According to LDA, Ca2TiNbO6 (P4/mmm, tetragonal) has a DOS near E_F (about ±0.4 eV) of 0.194 states/eV per atom.
At the PBE level, the neutral Ag vacancy (9-fold site) in Zr3Ag4Ge2 (P31m, trigonal) (27-atom cell) shows a DOS near E_F (about ±0.4 eV) of 0.491 states/eV per atom.
According to PBEsol, neutral antisite Co on the Mo sublattice in TaMoCo4 (F-43m, cubic) (24-atom cell) has a DOS near E_F (about ±0.4 eV) of 1.535 states/eV per atom, a spin polarization around the Fermi energy of -18.05 % and a largest single-site spin moment (m_max) of 1.352 μB.
According to optB88-vdW, CoNi3Si8 (Cmmm, orthorhombic) has a DOS near E_F (about ±0.4 eV) of 0.239 states/eV per atom.